Q: What does DFT-LDA give for the InAl4P2As3 (010) surface in Cm (film thickness 6.0 Å)?
A: The calculated smallest direct gap is 0.634 eV.

Q: What does r²SCAN give for Ta4NbMo2 in Cmmm?
A: The mass density is 13.47 g cm⁻³, the average distance from each atom to its closest neighbor is 2.691 Å, the length of lattice vector a is 5.148 Å, the b lattice parameter is 8.963 Å, the length of lattice vector c is 5.391 Å and the average distance from Nb to its 4 nearest neighbors is 2.584 Å.

Q: What does HISS give for TiBr2 (titanium dibromide) in C2/m?
A: The calculated highest occupied to lowest unoccupied eigenvalue gap is 0.543 eV.

Task: estimate the GGA-PBEsol result for AgInHfS3 in Cmcm.
Answer: mean atomic volume 22 Å³/atom

Q: What does r²SCAN+rVV10 give for phosphorus incorporated on the oxygen sublattice (P_O) (site 2 of 4) in KB2TaO6 in Pmn21 (on 1 of 24 sublattice sites)?
A: The total spin magnetic moment of the cell is 1 μ_B and the largest single-site spin moment (m_max) is 0.507 μ_B.

Q: What does BEEF-vdW give for Fe5MnCoNi5 in Cm (remark: doubtful: it includes the strain energy of another functional's geometry)?
A: The formation energy per atom is 0.0 eV/atom.

Q: What does r²SCAN+D3(BJ) give for Ga3NP2 in Imm2?
A: The calculated max. energy gap near EF is 0.728 eV and the calculated highest occupied to lowest unoccupied eigenvalue gap is 0.728 eV.

Q: What does PBEsol+SOC give for a neutral vacant copper site (Va_Cu) in CrPt6Cu in Fm-3m (32 atoms/cell)?
A: The mean density of states in a window of roughly ±0.4 eV centred on EF is 1.110 states/eV per atom, the largest single-site spin moment (m_max) is 2.510 μ_B and the largest single-atom μ_orb (magnitude) is 0.090 μ_B.

Task: estimate the MACE-MPA-0 (machine-learned potential) result for aluminum incorporated on the niobium sublattice (Al_Nb) (7-fold site) in Nb5Se4 in I4/m (on 1 of 15 sublattice sites).
Answer: substitution energy 1.1 eV

Task: estimate the r²SCAN+D3(BJ) result for chalcopyrite CdSnSb2.
Answer: calculated band gap 0.0 eV

Q: What does r²SCAN give for ordered WGe0.5Si1.5 in Immm?
A: The mean atomic volume is 14 Å³/atom.

Q: What does r²SCAN give for a neutral carbon interstitial (C_i) in CoPt6Sn in P4/mmm (32 atoms/cell)?
A: The mean density of states in a window of roughly ±0.4 eV centred on EF is 0.657 states/eV per atom, the near-EF spin polarization is 7.58 % and the largest single-site spin moment (m_max) is 2.444 μ_B.